Simulation summary

## aqueous acid–base equilibrium [WO2(H2PO4)(OH)(H2O)2] ⇌ H⁺ + [WO2(HPO4)(OH)(H2O)2]⁻, ligand, in any protonation state: phosphate
ωB97M-V/SMD//B3LYP-D4 with 12 explicit outer waters results
remark: this method missed its lab check; the method's mean absolute error on like measurements is 1.6 log units
acidity constant pK_a at 25 °C: -0.7
standard Gibbs free energy of reaction at 25 °C: -4.1 kJ mol⁻¹

## conversion of [Zr(C3H2O4)(OH)2(H2O)3] to [Zr(C3H2O4)(OH)3(H2O)]⁻ in water by H⁺ dissociation coupled with H2O elimination, ligand, in any protonation state: malonate
ωB97M-V/SMD//B3LYP-D4 with no outer waters and a literature proton hydration energy results
remark: this method missed its lab check; the method's mean absolute error on like measurements is 4.1 log units
acidity constant pK_a at 25 °C: 0.9
standard Gibbs free energy of reaction at 25 °C: 5.2 kJ mol⁻¹

## aqueous acid–base equilibrium [GaF3(H2O)3] ⇌ H⁺ + [GaF3(OH)(H2O)2]⁻
DLPNO-CCSD(T)/CBS//B3LYP-D4 plus ωB97M-V/SMD solvation with no outer waters and a literature proton hydration energy results
remark: the same calculation in ωB97M-V/SMD missed its lab check; the method's mean absolute error on like measurements is 4.4 log units
acidity constant pK_a at 25 °C: 8.1

## aqueous acid–base equilibrium [MoO2(C3H3O4)(OH)(H2O)] ⇌ H⁺ + [MoO2(C3H2O4)(OH)(H2O)]⁻, ligand, in any protonation state: malonate
ωB97M-V/C-PCM//B3LYP-D4 with no outer waters and a literature proton hydration energy results
remark: the same calculation in ωB97M-V/SMD missed its lab check
acidity constant pK_a at 25 °C: -3.2

## dissociation of [Mn(NO3)(H2O)5]⁺ into [Mn(NO3)(OH)(H2O)4] and H⁺ in aqueous solution, ligand, in any protonation state: nitrate
ωB97M-V/C-PCM//B3LYP-D4 with no outer waters and a literature proton hydration energy results
remark: the same calculation in ωB97M-V/SMD missed its lab check
acidity constant pK_a at 25 °C: 9.3

## aqueous speciation reaction [Sb(OH)3] + H2O = [Sb(OH)4]^- + H^+
r2SCAN-D4/SMD//B3LYP-D4 with 12 explicit outer waters results
remark: the same calculation in ωB97M-V/SMD missed its lab check; the method's mean absolute error on like measurements is 2.6 log units
acidity constant pK_a at 25 °C: 10.8

## dissociation of [Cu(C2H7NO)(H2O)]⁺ into [Cu(C2H7NO)(OH)] and H⁺ in aqueous solution, ligand, in any protonation state: ethanolamine
r2SCAN-D4/SMD//B3LYP-D4 with 12 explicit outer waters results
remark: the same calculation in ωB97M-V/SMD missed its lab check; the method's mean absolute error on like measurements is 2.6 log units
acidity constant pK_a at 25 °C: 3.8

## the aqueous equilibrium [WF5(OH)] ⇌ [WOF5]⁻ + H⁺
ωB97M-V/SMD//B3LYP-D4 with no outer waters and a literature proton hydration energy results
remark: this method missed its lab check; the method's mean absolute error on like measurements is 4.1 log units
acidity constant pK_a at 25 °C: -18.9
standard Gibbs free energy of reaction at 25 °C: -107.6 kJ mol⁻¹

## aqueous equilibrium [Ce(C3H3O4)(H2O)7]²⁺ + H2O ⇌ [Ce(C3H2O4)(H2O)8]⁺ + H⁺, ligand, in any protonation state: malonate
PBE0-D3(BJ)/SMD//B3LYP-D4 with 12 explicit outer waters results
remark: the same calculation in ωB97M-V/SMD missed its lab check; the method's mean absolute error on like measurements is 2.2 log units
acidity constant pK_a at 25 °C: 2.7

## the aqueous equilibrium [Ge(H3SiO4)(OH)3] + H2O ⇌ [Ge(H3SiO4)(OH)4]⁻ + H⁺, ligand, in any protonation state: silicate
PBE0-D3(BJ)/SMD//B3LYP-D4 with 12 explicit outer waters results
remark: the same calculation in ωB97M-V/SMD missed its lab check; the method's mean absolute error on like measurements is 2.2 log units
acidity constant pK_a at 25 °C: 9.4

## conversion of aqueous [Cu(C6H5N3)(H2O)5]²⁺ to [Cu(C6H4N3)(H2O)4]⁺ and H⁺ accompanied by loss of one H2O, ligand, in any protonation state: benzotriazole
ωB97M-V/C-PCM//B3LYP-D4 with no outer waters and a literature proton hydration energy results
remark: the same calculation in ωB97M-V/SMD missed its lab check; a structure keeps a stray imaginary mode
acidity constant pK_a at 25 °C: 0.9

## aqueous acid–base equilibrium [Cu(C5H7O2)(H2O)] ⇌ H⁺ + [Cu(C5H7O2)(OH)]⁻, ligand, in any protonation state: acetylacetonate
PBE0-D3(BJ)/SMD//B3LYP-D4 with 12 explicit outer waters results
remark: the same calculation in ωB97M-V/SMD missed its lab check; the method's mean absolute error on like measurements is 2.2 log units
acidity constant pK_a at 25 °C: 9.8

## aqueous equilibrium [Fe(C2H9N2)(OH)(H2O)4]³⁺ ⇌ [Fe(C2H8N2)(OH)(H2O)3]²⁺ + H2O + H⁺, ligand, in any protonation state: ethylenediamine
LC-ωPBE-D3(BJ)/SMD//B3LYP-D4 with no outer waters and a literature proton hydration energy results
remark: the same calculation in ωB97M-V/SMD missed its lab check; the method's mean absolute error on like measurements is 4.1 log units
acidity constant pK_a at 25 °C: -1.6

## acid ionization C3H5N2⁺(aq) ⇌ H⁺(aq) + C3H4N2(aq), ligand, in any protonation state: imidazole
ωB97M-V/C-PCM//B3LYP-D4 with no outer waters and a literature proton hydration energy results
remark: the same calculation in ωB97M-V/SMD missed its lab check
acidity constant pK_a at 25 °C: 3.8

## acid dissociation [GaCl2(H2O)4]⁺(aq) ⇌ [GaCl2(OH)(H2O)2](aq) + H2O + H⁺(aq)
LC-ωPBE-D3(BJ)/SMD//B3LYP-D4 with no outer waters and a literature proton hydration energy results
remark: the same calculation in ωB97M-V/SMD missed its lab check; the method's mean absolute error on like measurements is 4.1 log units
acidity constant pK_a at 25 °C: 0.0

## the aqueous equilibrium [TaCl(OH)4(H2O)] ⇌ [TaOCl(OH)3(H2O)]⁻ + H⁺
ωB97M-V/SMD//B3LYP-D4 with no outer waters and a literature proton hydration energy results
remark: this method missed its lab check; the method's mean absolute error on like measurements is 4.1 log units
acidity constant pK_a at 25 °C: 2.9
standard Gibbs free energy of reaction at 25 °C: 16.7 kJ mol⁻¹